- CdTlBr3(001) surface (No. 62), 7.6 Å film: WC (remark: doubtful: it includes the strain energy of another functional's geometry) surface energy 0.13 J/m2
- BaMgS2 (Pnma), (100) surface, 3.6 Å film: r2SCAN+SOC electron affinity 1.96 eV
- Nb3Fe3SO11 (No. 1), far pair: HSE06 (remark: not the ground state; doubtful: it includes the strain energy of another functional's geometry) interaction energy of the pair (negative for attraction) -0.957 eV
- Sn4Bi2P (R-3m), neutral Sn interstitial, 28-atom cell, from the pure elements: OFR2 (remark: doubtful: it includes the strain energy of another functional's geometry) formation energy 0.78 eV